With DFT (PBEsol), we obtain for Nb₂Hf₃O₁₀ in I4/mmm, no. 139 (biaxial ε_∥ = -2.4%, (001) plane) (remark: doubtful: two programs disagree under PBEsol) a strain-induced change in total energy of 25.11 meV/atom.
Calculations on an atomically thin sheet of SnSb₂Se₂Te₂ (uniaxial strain ε_xx = +3.2%, x ∥ shortest lattice vector) with DFT-LDA (remark: doubtful) yield an E_vac − E_F of 4.89 eV.